{"formula": "FeNb3Ta2", "sg": "#8", "xc": "WC", "remark": "doubtful: it includes the strain energy of another functional's geometry", "ΔE_f [eV/atom]": -0.01}
{"formula": "Zn2Cd3SSe4(11-20) slab", "sg": "#160", "case": "8.3 Å film", "xc": "r2SCAN meta-GGA", "calculated direct gap E_g,dir [eV]": 1.992}
{"formula": "Y2TaNbN4O2", "sg": "Pm", "xc": "r2SCAN meta-GGA", "speed of sound (shear waves, polycrystal) [km s⁻¹]": 3.236, "elastic Debye temperature θ_D [K]": 458.6}
{"formula": "TiTa2O6", "sg": "#136", "case": "neutral Ti vacancy, 36-atom cell, from the pure elements", "xc": "r2SCAN+rVV10", "ΔE_f [eV]": 1.90}